First-principles data

unsupported 8-cation-layer Hf0.5Zr0.5O2 (011) slab cleaved from the monoclinic P21/c phase, interleaved Hf and Zr planes, each face modified by 1 replacement(s) of one O with 2 Cl per 38 Å² cell by r2SCAN+rVV10 (remark: not checked against measurements) → change from the bulk in the spacing between cation layers 7 and 8 (counted from the face with the higher vacuum level) -4.2 %